Simulation summary

Q: What does r2SCAN on HSE06 geometries give for As on Ga's site in zinc-blende GaAs in F-43m (charge +1, spin 1/2, about Td symmetry, nucleus: As with 4 As at 2.53 to 2.54 Å, part of the defect, 2.53 Å from the atom with the most spin)?
A: The CQ(⁷⁵As) is 0.00 MHz and the spin density integrated over the atom's Voronoi cell is 0.046 electrons.